compound & case & method & remark & result \\
\hline
Ti(OiPr)4 adsorbed on Ru(0001), with a full layer of H in fcc hollows & non-dissociative adsorption, θ = 0.63 nm⁻² & rev-vdW-DF2 & not checked against measurements & adsorption energy E_ads (negative = exothermic) -1.01 eV \\
F2 on low-cristobalite SiO2(101) with OSiMe3 and OH densities of 2.4 and 2.4 per nm², respectively & non-dissociative adsorption, θ = 0.61 nm⁻² & RPBE-D3//r2SCAN+rVV10 & not checked against measurements; one of several forms of this termination; at best metastable, as a reacted form is lower in r2SCAN+rVV10 & adsorption energy E_ads (negative = exothermic) -0.15 eV \\
HBr on the Si(100)-(2×1):Cl surface, one Cl on every dimer atom & non-dissociative adsorption, θ = 0.85 nm⁻² & ωB97M-V//r2SCAN+rVV10 & not checked against measurements & adsorption energy E_ads (negative = exothermic) -0.17 eV \\
Mo((CH3)3CN)2(N(CH3)2)2 adsorbed on Mo(110) precovered with 3.4 N(CH3)2 per nm² & lateral cell area: 1.75 nm² & rev-vdW-DF2 & this method missed its lab check on clean surfaces & E_ads (negative if bound) -0.53 eV \\
CH2CHCCH adsorbed on Ir(211) & - & rev-vdW-DF2 & this method missed its lab check & E_ads (negative if bound) -4.26 eV; formation energy with CH4(g) and H2(g) as reference states 2.65 eV \\
Pt(MeCp)Me3 adsorbed on hydroxylated monoclinic HfO2(-111), with 2.3 terminal OH, 2.3 bridging OH and 2.3 H2O per nm² & coverage 0.76 per nm², intact & RPBE-D3//r2SCAN+rVV10 & not checked against measurements & adsorption energy E_ads (negative = exothermic) -0.73 eV \\
TiCl4/Ge(100) adsorption system, bare p(2×2) substrate with buckled dimers & non-dissociative adsorption, θ = 0.78 nm⁻² & RPA+rSE@PBEsol//r2SCAN+rVV10 & not checked against measurements & adsorption energy E_ads (negative = exothermic) -1.36 eV \\
CH4 on amorphous Al2O3 with 7.2 OH/nm² & non-dissociative adsorption, θ = 0.90 nm⁻² & RPBE-D3//r2SCAN+rVV10 & not checked against measurements; one small patch, and a learned potential made the glass; the surface is metastable, as it has a lower form & adsorption energy E_ads (negative = exothermic) -0.25 eV \\
SiMe3(NEt2) adsorbed on amorphous Si3N4 with 4.3 NH2 and 4.3 NH per nm² & non-dissociative adsorption, θ = 0.86 nm⁻² & ωB97M-V//r2SCAN+rVV10 & not checked against measurements; one small patch, and a learned potential made the glass; the surface is metastable, as it has a lower form & adsorption energy E_ads (negative = exothermic) -0.92 eV \\
AlCl on the bare copper (111) surface & non-dissociative adsorption, θ = 1.14 nm⁻² & r2SCAN+rVV10 & this method missed its lab check & adsorption energy E_ads (negative = exothermic) -2.66 eV \\